Computed values

- Si dangling bond (backed by two C and one N) with P substituted for the Si, near the interface of nitrided SiO2 on 4H-SiC(11-20), 0.7 Å from interface 1, 4H-SiC side: HISS (remark: one site in one model; the same calculation in HSE06 missed its lab check) position of the +1/0 charge transition level relative to the valence-band maximum of 4H-SiC 0.89 eV